{"formula": "single Zn atom adsorbed at an A-type, square-microfaceted step of Ag(111)", "xc": "r²SCAN+rVV10", "d_NN(Ag) at the step foot [angstrom]": 2.59, "q_Bader at the step foot [e]": 0.23, "magnitude of the Hirshfeld-partitioned spin moment at the step foot [μ_B]": 0.00}